Calculated properties

Calculations on PbPt2Hf (P4/mmm) with PET-OMat-S (machine-learned potential) (remark: doubtful: the cell and its end members may not have kept one structure) yield a ΔH_mix relative to Hf3Pb (Pm-3m) and Pt3Pb (Pm-3m) of -350.8 meV per atom. Calculations on Ga_Zn (14-fold site) in Zn3FeY4 (P4/mmm) (1-in-12 replacement) with PBEsol+DMFT yield a largest persistent d-electron local moment in the paramagnet of 1.959 Bohr magnetons and a largest instantaneous d-electron local moment of 2.385 Bohr magnetons.